First-principles data

Calculations on conduction electrons in Na3POS3 (space group No. 36) with HSE06 with spin–orbit coupling yield a S at carrier concentration 1e+18 cm⁻³ and T = 900 K of -604 uV/K, a S at carrier concentration 1e+19 cm⁻³ and T = 900 K of -408 uV/K, a S at carrier concentration 1e+20 cm⁻³ and T = 900 K of -225 uV/K and a S at carrier concentration 1e+21 cm⁻³ and T = 900 K of -103 uV/K.
Calculations on holes in Sr2CaV2O8 (space group R-3m) with HSE06 with spin–orbit coupling yield a S at carrier concentration 1e+18 cm⁻³ and T = 900 K of 843 uV/K, a S at carrier concentration 1e+19 cm⁻³ and T = 900 K of 644 uV/K, a S at carrier concentration 1e+20 cm⁻³ and T = 900 K of 446 uV/K and a S at carrier concentration 1e+21 cm⁻³ and T = 900 K of 250 uV/K.
With r2SCAN with spin–orbit coupling, we obtain for conduction electrons in CaTi2SnO6 (space group No. 38) a S at carrier concentration 1e+18 cm⁻³ and T = 900 K of -723 uV/K, a S at carrier concentration 1e+19 cm⁻³ and T = 900 K of -525 uV/K, a S at carrier concentration 1e+20 cm⁻³ and T = 900 K of -327 uV/K and a S at carrier concentration 1e+21 cm⁻³ and T = 900 K of -130 uV/K.
Calculations on p-type transport in Sr3LaTa3O12 (space group No. 160) with HSE06 with spin–orbit coupling yield a S at carrier concentration 1e+18 cm⁻³ and T = 900 K of 824 uV/K, a S at carrier concentration 1e+19 cm⁻³ and T = 900 K of 626 uV/K, a S at carrier concentration 1e+20 cm⁻³ and T = 900 K of 428 uV/K and a S at carrier concentration 1e+21 cm⁻³ and T = 900 K of 235 uV/K.
Calculations on holes in CaTi4O9 (space group P4/n) with HSE06 with spin–orbit coupling yield a S at carrier concentration 1e+18 cm⁻³ and T = 900 K of 838 uV/K, a S at carrier concentration 1e+19 cm⁻³ and T = 900 K of 639 uV/K, a S at carrier concentration 1e+20 cm⁻³ and T = 900 K of 441 uV/K and a S at carrier concentration 1e+21 cm⁻³ and T = 900 K of 241 uV/K.
With HSE06 with spin–orbit coupling, we obtain for p-type transport in Ca2Ti7O16 (space group No. 148) a S at carrier concentration 1e+18 cm⁻³ and T = 900 K of 812 uV/K, a S at carrier concentration 1e+19 cm⁻³ and T = 900 K of 614 uV/K, a S at carrier concentration 1e+20 cm⁻³ and T = 900 K of 416 uV/K and a S at carrier concentration 1e+21 cm⁻³ and T = 900 K of 222 uV/K.
Calculations on conduction electrons in Zn2MoO4(TeO3) (space group No. 4) with HSE06 with spin–orbit coupling yield a S at carrier concentration 1e+18 cm⁻³ and T = 900 K of -788 uV/K, a S at carrier concentration 1e+19 cm⁻³ and T = 900 K of -590 uV/K, a S at carrier concentration 1e+20 cm⁻³ and T = 900 K of -392 uV/K and a S at carrier concentration 1e+21 cm⁻³ and T = 900 K of -199 uV/K.
Calculations on electrons in stibnite Sb2S3 (space group Pnma) with HSE06 with spin–orbit coupling yield a S at carrier concentration 1e+18 cm⁻³ and T = 900 K of -640 uV/K, a S at carrier concentration 1e+19 cm⁻³ and T = 900 K of -442 uV/K, a S at carrier concentration 1e+20 cm⁻³ and T = 900 K of -246 uV/K and a S at carrier concentration 1e+21 cm⁻³ and T = 900 K of -71 uV/K.